ZrSeTe [P-6m2] was studied in rev-vdW-DF2 (remark: doubtful: the average over energy may be far from the value at the Fermi level itself, and can even change the other way), where its density of states within about 0.4 eV of the Fermi energy equals 0.490 states/eV per atom.
a Mo3Ta3N4(110) slab [P4mm] (d_slab = 6.4 Å) was studied in DFT (PBEsol), where its density of states within about 0.2 eV of the Fermi energy equals 0.578 states/eV per atom.
Within rigid-ion Morse (force field), SnSi2GeO8 [P-1] is found to have a bulk modulus B of 274 GPa.
Within PBE+D3(BJ), ZrHf2S6 [C2/m] (remark: doubtful) is found to have a conduction-band effective mass of 0.58 m_e.